Compound & Symmetry & Case & Method & Remark & Result \\
\hline
Ni3In & P63/mmc & Nb substituting for In, 1 in 6 & DFT (PBEsol) & - & substitution energy -1.04 eV \\
ZrInSn & Cmcm & neutral V_In center, 36-atom supercell, referenced to the pure elements & r2SCAN+SOC & doubtful: it includes the strain energy of another functional's geometry & energy of formation 1.30 eV \\